* CsSnClIBr in P4/mmm, -1.2% uniaxial strain along [100]: DFT (r2SCAN) cell volume per atom 40.7 Å3/atom
* InGa2P2As in P3m1, under 6 GPa pressure: DFT (r2SCAN) cell volume per atom 21.3 Å3/atom
* Cu3GeTe in Pmmm: PET-OMAD-S (machine-learned potential) cell volume per atom 18.4 Å3/atom
* TiSi5N8 in I-4: DFT (PBE) cell volume per atom 10.3 Å3/atom